Simulation summary

| formula | space group | case | functional | third-order force as a percentage of the second-order force for classical thermal displacements | percentage contribution of four-phonon processes to the scattering of heat-carrying phonons | percentage of κ_lat carried by phonon coherences |
|---|---|---|---|---|---|---|
| GdBi2O4Cl | P4/mmm, No. 123 | evaluated at temperature T = 300 K | r2SCAN | 15 | 9 | 4 |